When interstitial H in a-InGaZnO4 at a reduced density of 4.75 g/cm³ (N = 168 atoms, sample 4) is calculated with HSE06 + transition-state theory with r2SCAN prefactors (remark: a learned potential made the glass; the activation energy is too high, to judge by measurements), the log10 of the defect's diffusivity in cm²/s (charge +1, at 100 °C) is -16.1, the log10 of the defect's diffusivity in cm²/s (charge +1, at 200 °C) is -13.0, the log10 of the defect's diffusivity in cm²/s (charge +1, at 300 °C) is -11.0 and the log10 of the defect's diffusivity in cm²/s (charge +1, at 400 °C) is -9.7.

When interstitial H in amorphous In-Zn-O with an In/Zn atomic ratio of 2/1 (N = 168 atoms, sample 1) is calculated with DD-PBE0 + transition-state theory with r2SCAN prefactors (remark: a learned potential made the glass; the activation energy is too high, to judge by measurements), the log10 of the defect's diffusivity in cm²/s (charge +1, at 100 °C) is -17.4.

When an O vacancy in amorphous In-Ga-Zn oxide (In:Ga:Zn = 1:4:1) (174-atom sample no. 6) is calculated with HISS + transition-state theory with r2SCAN prefactors (remark: a learned potential made the glass; not checked against measurements; corrected for the glass's own relaxation), the log10 of the defect's diffusivity in cm²/s (at 100 °C, Fermi level at the conduction band minimum, with trapping at charge 0) is -43.4, the log10 of the defect's diffusivity in cm²/s (at 200 °C, Fermi level at the conduction band minimum, with trapping at charge 0) is -34.6 and the log10 of the defect's diffusivity in cm²/s (at 300 °C, Fermi level at the conduction band minimum, with trapping at charge 0) is -28.9.

We ran HSE06 (relaxed in HSE06) + transition-state theory with r2SCAN prefactors on interstitial H in amorphous In-Ga-Zn oxide (In:Ga:Zn = 1:3:6) (154-atom sample no. 1) (remark: a learned potential made the glass; the activation energy is too high, to judge by measurements) and found that its log10 of the defect's diffusivity in cm²/s (at 100 °C, Fermi level at the conduction band minimum, with trapping at charge -1) is -16.5, its log10 of the defect's diffusivity in cm²/s (at 200 °C, Fermi level at the conduction band minimum, with trapping at charge -1) is -13.3, its log10 of the defect's diffusivity in cm²/s (at 300 °C, Fermi level at the conduction band minimum, with trapping at charge -1) is -11.3 and its log10 of the defect's diffusivity in cm²/s (at 400 °C, Fermi level at the conduction band minimum, with trapping at charge -1) is -9.8.

We ran HSE06 + transition-state theory with r2SCAN prefactors on O vacancy in amorphous In–Ga–O with a cation ratio In:Ga of 1:5 (N = 180 atoms, sample 7) (remark: a learned potential made the glass; not checked against measurements) and found that its log10 of the defect's diffusivity in cm²/s (charge +2, at 100 °C) is -19.1 and its log10 of the defect's diffusivity in cm²/s (charge +2, at 200 °C) is -15.7.

When a-In-Ga-Zn-O (In:Ga:Zn = 2:1:1) containing an H_i defect (N = 171 atoms, sample 5) is calculated with HISS + transition-state theory with r2SCAN prefactors (remark: a learned potential made the glass; the activation energy is too high, to judge by measurements), the log10 of the defect's diffusivity in cm²/s (charge +1, at 100 °C) is -23.2.

When interstitial H in amorphous In-W-O with an In/W atomic ratio of 14/1 (N = 156 atoms, sample 4) is calculated with r2SCAN + transition-state theory (remark: a learned potential made the glass; the activation energy is too high, to judge by measurements on In-Ga-Zn oxides), the log10 of the defect's diffusivity in cm²/s (charge +1, at 100 °C) is -16.9, the log10 of the defect's diffusivity in cm²/s (charge +1, at 200 °C) is -13.9, the log10 of the defect's diffusivity in cm²/s (charge +1, at 300 °C) is -11.9 and the log10 of the defect's diffusivity in cm²/s (charge +1, at 400 °C) is -10.5.

When V_O defect in amorphous In-Ga-Zn oxide, In/Ga/Zn = 3/2/1 (average of all samples) is calculated with HSE06 (relaxed in HSE06) + transition-state theory with r2SCAN prefactors (remark: a learned potential made the glass; not checked against measurements), the log10 of the defect's diffusivity in cm²/s (charge +2, at 100 °C) is -19.8.

When hydrogen interstitial in a-Ga2O3 (N = 180 atoms, sample 5) is calculated with HSE06 (relaxed in HSE06) + transition-state theory with r2SCAN prefactors (remark: a learned potential made the glass; the activation energy is too high, to judge by measurements), the log10 of the defect's diffusivity in cm²/s (at 100 °C, Fermi level at the conduction band minimum, with trapping at charge -1) is -24.4, the log10 of the defect's diffusivity in cm²/s (at 200 °C, Fermi level at the conduction band minimum, with trapping at charge -1) is -19.4, the log10 of the defect's diffusivity in cm²/s (at 300 °C, Fermi level at the conduction band minimum, with trapping at charge -1) is -16.1 and the log10 of the defect's diffusivity in cm²/s (at 400 °C, Fermi level at the conduction band minimum, with trapping at charge -1) is -13.8.

When interstitial H in amorphous In-Ga-Zn oxide (In:Ga:Zn = 2:1:2) (161-atom sample no. 7) is calculated with DD-PBE0 + transition-state theory with r2SCAN prefactors (remark: a learned potential made the glass; the activation energy is too high, to judge by measurements), the log10 of the defect's diffusivity in cm²/s (charge +1, at 100 °C) is -18.5, the log10 of the defect's diffusivity in cm²/s (charge +1, at 200 °C) is -14.7, the log10 of the defect's diffusivity in cm²/s (charge +1, at 300 °C) is -12.3 and the log10 of the defect's diffusivity in cm²/s (charge +1, at 400 °C) is -10.6.

When V_O defect in amorphous In-Ga-Zn oxide, In/Ga/Zn = 1/2/1 (N = 171 atoms, sample 3) is calculated with HSE06 + transition-state theory with r2SCAN prefactors (remark: a learned potential made the glass; not checked against measurements; corrected for the glass's own relaxation), the log10 of the defect's diffusivity in cm²/s (charge +2, at 100 °C) is -22.3.

When interstitial H in amorphous In-Ga-Zn oxide (In:Ga:Zn = 3:1:1) (168-atom sample no. 2) is calculated with HSE06 + transition-state theory with r2SCAN prefactors (remark: a learned potential made the glass; the activation energy is too high, to judge by measurements), the log10 of the defect's diffusivity in cm²/s (charge +1, at 100 °C) is -18.0 and the log10 of the defect's diffusivity in cm²/s (charge +1, at 200 °C) is -14.4.